Calculated properties

* amorphous oxide of Ga and Zn in the atomic ratio 5:1, Ga atom (with a share of the trapped electrons; neighbours O at 1.92, 1.92, 2.11 and 2.27 Å; nearest metal Ga at 2.43 Å; 1.69 Å from the defect) at an O vacancy holding one H (charge -1; as H on metal; the missing O was bonded to 3 Ga and 1 Zn; nearest metals Ga at 1.6 Å, Ga at 1.7 Å, Ga at 2.3 Å, Zn at 2.6 Å and Ga at 3.4 Å): LAK on r²SCAN geometries (remark: such values missed their lab check; a learned potential made the glass; metals trap two of the electrons) ⁷¹Ga QCC (C_Q) -29.1 MHz, quadrupole asymmetry parameter η 0.80